When the reaction TiCl4* + Al* → TiCl3* + AlCl* on Al-terminated γ-TiAl(110) is calculated with RPBE//rev-vdW-DF2 (remark: this method puts whole depositions too far uphill; may include the slab's own magnetism), the energy of reaction with all species adsorbed separately is -0.64 eV.
When the gas-phase dissociative ionization e⁻ + Mo(NtBu)(OH) → Mo(OH) + NtBu⁺ (rearranged) + 2 e⁻ is calculated with r²SCAN-D4//ωB97X-D3(BJ) (remark: not checked against measurements), the thermodynamic energy threshold E_thr at 0 K is 10.63 eV.
When an unsupported Ø 0.44 nm nanowire with [0001] axial orientation, made of tantalum nitride TaN (P-6m2) (4 atoms per repeat, as Ta2N2) is calculated with DFT-r2SCAN (remark: magnetic here, unlike the bulk, perhaps spuriously), the average bond length change upon relaxation from the ideal cut is -7.9 % and the max. NW cross-sectional width (nucleus to nucleus) is 3.7 angstrom.
When an O atom (bonded to 1 In and 2 Ga at 1.81 to 2.13 Å) in non-crystalline InGaZnO4 formed by cooling at 270 kelvin per picosecond (defect-free, quenched sample 1) is calculated with HSE06 on r²SCAN geometries (remark: such values missed their lab check; a learned potential made the glass), the C_Q (e²qQ/h) of ¹⁷O is 5.88 MHz.
We ran r²SCAN ΔSCF on r²SCAN+rVV10 geometries on a surface Ti atom (bonded to H and 8 Si, and to C and Al of the adsorbate; 0.1 Å above the adsorbate-free surface's top heavy atom) beside reacted AlMe2Cl (inserted into a surface bond) on bare C54-TiSi2(001) (coverage 0.64 per nm²) (remark: its lab check passed, but had no case like this; the thin slab distorts; the surface is metastable, as it has a lower form; other products may be lower) and found that its Ti 2p3/2 chemical shift referenced to the substrate's own Ti 2p3/2 line is 0.69 eV, its initial-state contribution to the substrate-referenced titanium 2p3/2 binding-energy shift is 1.11 eV and its ΔBE_final(Ti 2p3/2) vs. substrate peak is -0.42 eV.
When the gas-phase dissociation IrCp(NH3) → Ir(NH3) + Cp is calculated with B2GP-PLYP-D3(BJ)//ωB97X-D3(BJ) (remark: not checked against measurements; spin-contaminated), the bond dissociation energy at 0 K is 3.73 eV.
We ran r²SCAN+rVV10 on a free-standing (100) film of 8 cation layers cut from tetragonal (P42/nmc) Hf0.5Zr0.5O2 (indexed on a 3.6 × 3.6 × 5.2 Å cell, Hf and Zr in alternate planes, with 5 H2O taken up on each face per 37 Å² cell) (remark: this method missed its lab check) and found that its surface energy γ (mean of both faces, relative to the crystal and free H2O at 0 K) is -0.80 J/m^2.
We ran HSE06 on r²SCAN geometries on an O atom (bonded to 1 In and 3 Zn at 1.88 to 2.28 Å) in amorphous InZnO_x (In/Zn = 1/3) (defect-free, quenched sample 3) (remark: such values missed their lab check; a learned potential made the glass) and found that its C_Q (e²qQ/h) of ¹⁷O is 3.08 MHz.
We ran ωB97M-V//ωB97X-D3(BJ) on gaseous GeFBr (name: bromofluorogermylene) and found that its contribution of germanium 4p atomic orbitals to the molecular orbital holding the excess electron in the relaxed anion is 87 %, its contribution of bromine 4p atomic orbitals to the molecular orbital holding the excess electron in the relaxed anion is 6 %, its contribution of fluorine 2p atomic orbitals to the molecular orbital holding the excess electron in the relaxed anion is 4 % and its RMS radius of the excess-electron orbital in the relaxed anion is 2.0 angstrom.
We ran r²SCAN with semicore states on an O atom (bonded to 3 In and 1 Zn at 2.07 to 2.25 Å) in amorphous In-Ga-Zn oxide (In:Ga:Zn = 3:1:2) (defect-free, quenched sample 5) (remark: such values missed their lab check; a learned potential made the glass) and found that its C_Q (e²qQ/h) of ¹⁷O is -1.80 MHz.
When amorphous HfO2 bearing 6.7 OH per nm², with adsorbed Si2Cl6 (coverage 0.84 per nm², intact) is calculated with r²SCAN+rVV10 (remark: one small patch, and a learned potential made the glass; at best metastable, as a reacted form is lower in r2SCAN+rVV10), the adsorbate net charge from Bader analysis is 0.08 e and the vacuum energy level shift on adsorption is 1.46 eV.
When Mg/Ta co-substituted wurtzite AlN with cation-site fractions of 25% Mg and 12.5% Ta ((0001) film at -3% biaxial strain, one quasi-random Al30Mg12Ta6N48 cell) is calculated with DFT (LDA) (remark: not checked against measurements), the ε11^S (static, ⊥ c) is 9.12 and the ε33^S (static) is 10.95.